Compound, Case, Method, Remark, Result
gaseous Pb(OH), name: hydroxolead, ωB97X-D3(BJ), -, zero-point energy 0.319 eV
a-Si3N4 surface bearing 4.3 NH2 groups and 4.3 NH groups per nm², "Mo(CO)6 adsorbed on a full inhibitor layer of 1,2,4-triazole (bound by triazole + NH2* → C2H2N3* + NH3; 3.4 per nm²), less one molecule per cell,, 10 Pa gas pressure, 1.16 nm² cell", transition-state theory on rev-vdW-DF2//r2SCAN+rVV10, not checked against measurements; one patch of a glass that a learned potential made; the slab has a lower form; with estimated vibrations, "log10 of the equilibrium fractional coverage by the intact molecule, ignoring reactions (250 °C) -7.5"